First-principles data

- elpasolite Cs2KFeF6, element: K: harmonic phonons (r2SCAN+U, with PBE+U's Born charges) root-mean-square displacement of K along one axis at 0 K by r2SCAN+U 0.0551 Å, root-mean-square displacement of K along one axis at 298 K by r2SCAN+U 0.109 Å
- RbAl(SeO4)2 (space group P-1): r²SCAN energy of formation -1.4 eV/atom
- orthorhombic Zr2FeAl3 (space group Pmna): GGA-PBE energy of formation -0.5 eV/atom
- orthorhombic TlIr2Te2Cl3 (space group Cmcm): r2SCAN+rVV10 energy of formation -0.6 eV/atom